Relaxed structures from a DFT study of interstitial H next to interstitial H in SiC (F-43m); 3C polytype

They can include metastable forms, forms that only their symmetry keeps from distorting, and reference structures, such as a clean host or a free molecule. Many lattices were held, and may come from another functional. Learned potentials proposed many of the starting structures, and made any amorphous part.

A supercell with the defect (45 C, 2 H and 45 Si atoms), relaxed in r2SCAN:
92
Lattice="6.535 6.535 -4.3567 -6.535 4.3567 -6.535 -6.535 4.3567 6.535" pbc="T T T"
C -1.086 9.802 -9.805
Si 0.001 8.715 -8.711
Si -2.183 10.887 -8.718
C -1.09 7.635 -7.615
C -3.271 9.801 -7.626
C 1.092 9.804 -7.626
Si -4.32 6.539 -6.572
Si -0.001 6.547 -6.524
Si -2.179 8.72 -6.533
Si 2.179 8.713 -6.531
Si -4.36 10.889 -6.536
C -5.296 5.283 -5.595
C -5.444 14.124 -5.472
C -1.092 5.456 -5.438
C -3.271 7.625 -5.447
C 1.089 7.631 -5.438
C -5.45 9.804 -5.445
C -1.089 9.803 -5.443
C -3.282 11.97 -5.433
H -5.97 5.786 -4.918
Si -4.304 4.3 -4.357
Si -0.003 4.36 -4.355
Si -2.181 6.539 -4.355
Si 2.177 6.536 -4.355
Si -4.352 8.722 -4.36
Si -0.003 8.716 -4.354
Si -6.535 10.908 -4.358
Si -2.176 10.892 -4.353
Si -4.356 13.059 -4.353
Si -6.883 6.898 -4.009
C -1.089 3.267 -3.265
C -3.27 5.441 -3.271
C 1.085 5.447 -3.269
C -1.095 7.627 -3.267
C 3.267 7.625 -3.266
C -3.266 9.807 -3.266
C 1.086 9.802 -3.27
C -7.626 9.859 -3.267
C -5.445 11.986 -3.261
C -7.662 5.407 -3.231
H -7.734 7.74 -3.158
C -5.401 7.668 -3.228
Si -0.001 2.179 -2.176
Si -6.531 4.354 -2.173
Si -2.179 4.355 -2.175
Si 2.174 4.362 -2.179
Si -4.352 6.532 -2.175
Si -0.007 6.532 -2.184
Si -2.182 8.715 -2.178
Si 2.164 8.711 -2.18
Si -8.708 10.912 -2.181
Si -4.356 10.895 -2.174
Si 0.003 10.888 -2.176
Si -8.745 6.547 -2.147
Si -6.545 8.75 -2.146
C -1.085 1.082 -1.087
C -3.271 3.267 -1.089
C 1.089 3.266 -1.087
C -5.449 5.45 -1.09
C -1.093 5.449 -1.092
C -3.268 7.626 -1.088
C 1.083 7.61 -1.1
C -9.783 9.798 -1.108
C -5.443 9.824 -1.069
C -1.089 9.8 -1.09
C -3.263 11.981 -1.085
C -7.625 7.629 -1.038
Si -2.182 2.172 -0.005
Si -4.361 4.359 0.001
Si 0.002 4.364 -0.007
Si -6.534 6.537 0.015
Si -2.183 6.538 0.001
Si -8.708 8.715 0.014
Si -4.359 8.717 0.004
Si -0.001 8.696 -0.018
Si -2.178 10.888 0
C -1.129 3.308 1.043
C -7.614 5.434 1.093
C -3.288 5.465 1.087
C -9.774 7.591 1.089
C -5.448 7.632 1.094
C -1.091 7.627 1.084
C -3.268 9.804 1.092
Si 0.002 10.834 2.127
Si -2.211 4.391 2.189
Si -8.696 6.518 2.181
Si -4.365 6.546 2.182
Si -2.181 8.713 2.177
C -3.319 3.27 3.268
C -5.452 5.453 3.27
C -3.274 7.634 3.27
Si -4.369 4.357 4.353

A supercell with the defect (45 C, 2 H and 45 Si atoms), relaxed in HSE06:
92
Lattice="6.535 6.535 -4.3567 -6.535 4.3567 -6.535 -6.535 4.3567 6.535" pbc="T T T"
C -1.086 9.802 -9.806
Si 0.001 8.715 -8.711
Si -2.183 10.888 -8.718
C -1.09 7.635 -7.616
C -3.27 9.802 -7.626
C 1.093 9.804 -7.627
Si -4.326 6.54 -6.566
Si -0.001 6.549 -6.524
Si -2.179 8.72 -6.533
Si 2.179 8.713 -6.532
Si -4.36 10.89 -6.537
C -5.302 5.282 -5.589
C -5.443 14.123 -5.475
C -1.092 5.457 -5.439
C -3.272 7.626 -5.447
C 1.089 7.632 -5.438
C -5.45 9.806 -5.445
C -1.088 9.804 -5.444
C -3.281 11.97 -5.434
H -5.999 5.719 -4.89
Si -4.301 4.297 -4.359
Si -0.003 4.361 -4.356
Si -2.181 6.54 -4.355
Si 2.177 6.537 -4.355
Si -4.351 8.725 -4.36
Si -0.003 8.717 -4.354
Si -6.535 10.908 -4.357
Si -2.174 10.893 -4.354
Si -4.355 13.059 -4.354
Si -6.883 6.906 -4.009
C -1.088 3.268 -3.265
C -3.27 5.441 -3.272
C 1.085 5.448 -3.269
C -1.094 7.628 -3.268
C 3.267 7.626 -3.266
C -3.265 9.808 -3.266
C 1.086 9.803 -3.271
C -7.626 9.858 -3.266
C -5.445 11.986 -3.261
C -7.66 5.411 -3.233
H -7.736 7.745 -3.156
C -5.4 7.67 -3.229
Si -0.001 2.18 -2.176
Si -6.531 4.355 -2.174
Si -2.178 4.355 -2.176
Si 2.174 4.362 -2.179
Si -4.352 6.533 -2.175
Si -0.006 6.533 -2.186
Si -2.181 8.716 -2.179
Si 2.165 8.712 -2.181
Si -8.71 10.912 -2.18
Si -4.355 10.897 -2.174
Si -8.746 6.547 -2.147
Si -6.543 8.753 -2.144
C -1.084 1.082 -1.087
C -3.27 3.267 -1.09
C 1.088 3.268 -1.087
C -5.449 5.451 -1.091
C -1.093 5.45 -1.094
C -3.268 7.627 -1.089
C 1.084 7.61 -1.101
C -9.787 9.799 -1.104
C -5.442 9.826 -1.068
C -1.088 9.8 -1.091
C -3.262 11.981 -1.085
C -7.624 7.63 -1.041
Si -2.182 2.173 -0.006
Si -4.361 4.36 0
Si 0.001 4.366 -0.008
Si -6.533 6.538 0.014
Si -2.183 6.54 0
Si -8.708 8.716 0.014
Si -4.358 8.718 0.004
Si -0.001 8.695 -0.019
Si -2.177 10.888 0
C -1.129 3.31 1.042
C -7.613 5.434 1.093
C -3.29 5.467 1.085
C -9.771 7.589 1.088
C -5.448 7.633 1.094
C -1.091 7.628 1.083
C -3.267 9.805 1.092
Si 0.004 10.831 2.124
Si -6.53 4.353 2.18
Si -2.212 4.394 2.186
Si -8.694 6.518 2.18
Si -4.366 6.547 2.181
Si -2.181 8.713 2.177
C -3.317 3.271 3.267
C -5.452 5.453 3.27
C -3.274 7.634 3.27
Si -4.369 4.357 4.353

A supercell with the defect (45 C, 2 H and 45 Si atoms), relaxed in PBEsol:
92
Lattice="6.535 6.535 -4.3567 -6.535 4.3567 -6.535 -6.535 4.3567 6.535" pbc="T T T"
C -1.085 9.802 -9.807
Si 0.001 8.715 -8.712
Si -2.183 10.888 -8.72
C -1.091 7.636 -7.615
C -3.27 9.803 -7.627
C 1.094 9.804 -7.627
Si -4.343 6.548 -6.55
Si 0 6.55 -6.524
Si -2.179 8.721 -6.534
Si 2.18 8.713 -6.533
Si -4.359 10.892 -6.538
C -5.321 5.287 -5.57
C -5.441 14.122 -5.478
C -1.091 5.459 -5.44
C -3.272 7.63 -5.445
C 1.09 7.633 -5.439
C -5.45 9.808 -5.445
C -1.087 9.805 -5.445
C -3.279 11.972 -5.437
H -6.068 5.586 -4.819
Si -4.296 4.295 -4.359
Si -0.002 4.362 -4.358
Si -2.181 6.541 -4.356
Si 2.178 6.537 -4.356
Si -4.347 8.731 -4.36
Si -0.002 8.719 -4.355
Si -6.536 10.91 -4.357
Si -2.172 10.896 -4.355
Si -4.354 13.06 -4.356
Si -6.861 6.901 -4.031
C -1.087 3.269 -3.266
C -3.268 5.441 -3.274
C 1.086 5.449 -3.27
C -1.094 7.63 -3.269
C 3.268 7.627 -3.268
C -3.262 9.813 -3.267
C 1.088 9.804 -3.272
C -7.628 9.859 -3.264
C -5.444 11.988 -3.262
C -7.656 5.412 -3.237
H -7.735 7.749 -3.156
C -5.394 7.674 -3.23
Si 0 2.181 -2.177
Si -6.529 4.355 -2.174
Si -2.177 4.356 -2.177
Si 2.173 4.363 -2.179
Si -8.741 6.549 -2.151
Si -4.349 6.533 -2.177
Si -0.006 6.535 -2.188
Si -2.18 8.718 -2.18
Si 2.167 8.713 -2.182
Si -8.715 10.913 -2.174
Si -4.353 10.899 -2.174
Si -6.541 8.754 -2.147
C -1.083 1.082 -1.089
C -3.269 3.268 -1.091
C 1.086 3.272 -1.087
C -5.447 5.452 -1.092
C -1.093 5.454 -1.096
C -3.267 7.629 -1.09
C 1.085 7.611 -1.103
C -9.798 9.803 -1.093
C -5.44 9.828 -1.07
C -1.087 9.802 -1.092
C -3.261 11.983 -1.086
C -7.623 7.632 -1.044
Si -2.181 2.173 -0.009
Si -4.359 4.361 -0.001
Si 0.001 4.372 -0.011
Si -6.532 6.539 0.012
Si -2.183 6.541 -0.001
Si -8.709 8.718 0.014
Si -4.357 8.72 0.002
Si 0 8.695 -0.021
Si -2.176 10.888 -0.001
C -1.128 3.313 1.035
C -7.61 5.436 1.091
C -3.289 5.468 1.084
C -9.768 7.588 1.086
C -5.447 7.635 1.092
C -1.091 7.628 1.083
C -3.266 9.805 1.091
Si 0.003 10.829 2.12
Si -6.528 4.354 2.179
Si -2.21 4.395 2.185
Si -8.691 6.518 2.18
Si -4.365 6.548 2.181
Si -2.181 8.713 2.177
C -3.314 3.273 3.266
C -5.451 5.455 3.269
C -3.275 7.634 3.27
Si -4.368 4.36 4.354

A supercell with the defect (45 C, 2 H and 45 Si atoms), relaxed in RPBE:
92
Lattice="6.535 6.535 -4.3567 -6.535 4.3567 -6.535 -6.535 4.3567 6.535" pbc="T T T"
C -1.086 9.802 -9.806
Si 0 8.715 -8.711
Si -2.183 10.887 -8.719
C -1.091 7.635 -7.615
C -3.27 9.802 -7.626
C 1.093 9.804 -7.627
Si -4.331 6.544 -6.562
Si -0.001 6.549 -6.524
Si -2.179 8.72 -6.533
Si 2.179 8.713 -6.532
Si -4.359 10.89 -6.537
C -5.308 5.285 -5.583
C -5.442 14.122 -5.476
C -1.092 5.458 -5.439
C -3.272 7.627 -5.446
C 1.09 7.632 -5.438
C -5.45 9.806 -5.445
C -1.088 9.804 -5.444
C -3.281 11.97 -5.435
H -6.021 5.69 -4.868
Si -4.299 4.296 -4.357
Si -0.003 4.361 -4.357
Si -2.181 6.54 -4.355
Si 2.177 6.537 -4.356
Si -4.349 8.728 -4.36
Si -0.003 8.717 -4.354
Si -6.535 10.909 -4.358
Si -2.173 10.894 -4.354
Si -4.355 13.059 -4.354
Si -6.873 6.902 -4.018
C -1.088 3.269 -3.265
C -3.269 5.441 -3.272
C 1.085 5.448 -3.27
C -1.095 7.628 -3.268
C 3.268 7.626 -3.267
C -3.264 9.81 -3.266
C 1.087 9.803 -3.271
C -7.626 9.86 -3.266
C -5.444 11.987 -3.261
C -7.66 5.408 -3.234
H -7.737 7.747 -3.155
C -5.396 7.671 -3.229
Si -0.001 2.18 -2.176
Si -6.53 4.354 -2.173
Si -2.178 4.356 -2.176
Si 2.173 4.362 -2.179
Si -4.35 6.532 -2.175
Si -0.007 6.533 -2.187
Si -2.181 8.717 -2.179
Si 2.165 8.711 -2.181
Si -8.712 10.912 -2.178
Si -4.354 10.897 -2.174
Si -8.744 6.548 -2.149
Si -6.542 8.753 -2.145
C -1.084 1.082 -1.088
C -3.27 3.267 -1.09
C 1.088 3.269 -1.087
C -5.448 5.451 -1.091
C -1.093 5.451 -1.094
C -3.267 7.628 -1.089
C 1.084 7.609 -1.102
C -9.79 9.8 -1.101
C -5.441 9.827 -1.069
C -1.088 9.801 -1.091
C -3.262 11.982 -1.085
C -7.624 7.63 -1.041
Si -2.182 2.172 -0.007
Si -4.36 4.36 0
Si 0.002 4.368 -0.01
Si -6.532 6.538 0.014
Si -2.183 6.54 0
Si -8.708 8.717 0.014
Si -4.357 8.719 0.003
Si -0.001 8.695 -0.02
Si -2.177 10.888 0
C -1.128 3.311 1.037
C -7.611 5.434 1.092
C -3.289 5.467 1.085
C -9.77 7.589 1.087
C -5.447 7.634 1.093
C -1.091 7.628 1.083
C -3.266 9.805 1.092
Si 0.002 10.83 2.123
Si -6.529 4.353 2.18
Si -2.211 4.393 2.186
Si -8.693 6.518 2.181
Si -4.365 6.548 2.181
Si -2.181 8.713 2.177
C -3.317 3.271 3.266
C -5.451 5.454 3.269
C -3.274 7.634 3.27
Si -4.369 4.358 4.353
